Computed values

Hf1 N4 Nb1 Ta2 [No. 156], neutral Ta-site vacancy (VTa) (site 2 of 2), 32-atom cell, from the pure elements / MS-PBEl (remark: doubtful: it includes the strain energy of another functional's geometry) / formation energy: 1.9 eV
Ti4NiAg [P4/mmm] / vdW-DF-cx / density of states within about 0.4 eV of the Fermi level: 0.795 states/eV per atom
WAs2 [C2/m], neutral W-on-As antisite (8-fold site), 36-atom cell, As-rich / r2SCAN / formation energy: 2.5 eV
As3 Ga2 In3 Sb2 (010) surface [No. 44], 8.7 Å film / r2SCAN / surface energy: 0.5 J/m²